Calculated properties

* 3C-SiC [F-43m], +1.5% biaxial strain in the (110) plane: r2SCAN calculated density 3.139 g/cm³, nearest-neighbor distance averaged over all atoms 1.895 Å, minimum first-shell distance around Si 1.895 Å, maximum distance from Si to its first-shell neighbors 1.911 Å, relative change in the (110) interplanar spacing -0.375 % [experiment: unstrained SiC (β, cubic, F-43m): density 3.21 g/cm³ (theoretical)]
* Mg2Ti2Zr [I4/mmm]: r2SCAN calculated density 3.843 g/cm³, nearest-neighbor distance averaged over all atoms 3.042 Å, lattice constant a 3.067 Å, lattice parameter c 21.64 Å, ⟨d$_{NN}$⟩ (Ti site, 12-fold coordination) 3.053 Å
* niobium metal, +1.5% strain applied along the [001] axis: r2SCAN calculated density 8.527 g/cm³, nearest-neighbor distance averaged over all atoms 2.865 Å, minimum first-shell distance around Nb 2.865 Å, maximum distance from Nb to its first-shell neighbors 2.865 Å, average lateral strain -0.497 % [experiment: unstrained Nb (bc cubic, Im-3m): density 8.57 g/cm³ (293 K)]
* SrCu$_2$ [Fd-3m, no. 227]: r2SCAN calculated density 6.161 g/cm³, nearest-neighbor distance averaged over all atoms 2.892 Å, lattice constant a 7.736 Å, ⟨d$_{NN}$⟩ (Cu site, 6-fold coordination) 2.735 Å
* MgBeSnPbP$_2$As$_2$ [P1, no. 1]: r2SCAN calculated density 4.909 g/cm³, nearest-neighbor distance averaged over all atoms 2.358 Å, lattice constant a 5.766 Å, b 5.769 Å, lattice parameter c 7.069 Å, average distance between Sn and its 4 nearest neighbours 2.568 Å
* MgP [I4/mmm, no. 139]: r2SCAN calculated density 1.908 g/cm³, nearest-neighbor distance averaged over all atoms 2.394 Å, lattice constant a 4.560 Å, lattice parameter c 9.257 Å, ⟨d$_{NN}$⟩ (Mg site, 7-fold coordination) 2.857 Å
* ZrPb$_2$S$_3$Se$_3$ [P3m1, no. 156]: r2SCAN+D3(BJ) calculated density 6.059 g/cm³, nearest-neighbor distance averaged over all atoms 2.702 Å, lattice constant a 3.830 Å, lattice parameter c 18.09 Å, ⟨d$_{NN}$⟩ (Pb site, 6-fold coordination) 2.761 Å
* Ag$_2$B$_2$TeS$_2$Se [C2, no. 5]: HSE06 calculated density 5.698 g/cm³, nearest-neighbor distance averaged over all atoms 2.151 Å, lattice constant a 10.33 Å, b 5.489 Å, lattice parameter c 6.102 Å, interaxial angle β in the conventional cell 121.1 °